Within PBE, In4N3As (Pmm2) (at 20 GPa) is found to have a density of states within about 0.2 eV of the Fermi level of 0.098 states/eV per atom.

Within LDA, VNiSi (F-43m, #216) ((111) biaxial strain, ε = +4.5%) is found to have a density of states within about 0.2 eV of the Fermi level of 1.351 states/eV per atom, a mean Fermi velocity of 1.244 10⁵ m/s, a spin polarisation near the Fermi level of 85.57 % and a largest spin moment on one atom of 0.934 μB.